With r2SCAN meta-GGA, we obtain for a Ga atom (bonded to 4 O at 1.81 to 1.85 Å) in a-InGaZnO4 obtained at a quenching rate of 3 K ps⁻¹ (defect-free, quenched sample 8) (remark: such values missed their lab check; a learned potential made the glass; the sign means little, as η is near 1) a quadrupole coupling C_Q of ⁷¹Ga of 8.6 MHz and a field-gradient asymmetry η of 0.95.